Sc2ZnSiO6 (I4/m) by PW91 (remark: doubtful: it includes the strain energy of another functional's geometry) -> energy of formation -2.56 eV/atom
ZrHf2O6 (Immm) by PBE (remark: doubtful: it includes the strain energy of another functional's geometry) -> energy of formation -3.44 eV/atom
Ta3V3Sb2 (Pmm2) by PET-OMat-S (machine-learned potential) -> energy of formation -0.08 eV/atom
Ge3Si (P63mc) by r2SCAN -> energy of formation 0.02 eV/atom
NiCo6Cu (Pm) by PBEsol -> energy of formation 0.06 eV/atom
In3P2Sb (I-4m2) by MACE-MPA-0 (machine-learned potential) -> energy of formation -0.17 eV/atom
Ta3GeSi5 (Cm) by TPSS (remark: doubtful: it includes the strain energy of another functional's geometry) -> energy of formation -0.42 eV/atom
Mo2S2SeTe (P3m1) by PBE (remark: doubtful: it includes the strain energy of another functional's geometry) -> energy of formation -0.61 eV/atom
Zn2ScGe2 (I4/mmm) by SevenNet-0 (machine-learned potential) -> energy of formation -0.27 eV/atom
RbNa2FeF5 (P4/mbm) by PBE+U -> energy of formation -2.74 eV/atom
Al6PAs3Sb2 (Cm) by PET-OMAD-S (machine-learned potential) -> energy of formation -0.32 eV/atom
VLiS2 (C2/m) by PBE (remark: doubtful: it includes the strain energy of another functional's geometry) -> energy of formation -1.20 eV/atom
Pt2SSe2Te (Pm) by PBE+D3(BJ) -> energy of formation -0.38 eV/atom
In3GaAs2Sb2 (P3m1) by PBEsol -> energy of formation -0.08 eV/atom
Ti2ZrHfSe8 (C222) by SevenNet-0 (machine-learned potential) -> energy of formation -1.07 eV/atom
SnGeHf2O8 (Cmm2) by SevenNet-0+D3(BJ) (machine-learned potential) -> energy of formation -2.65 eV/atom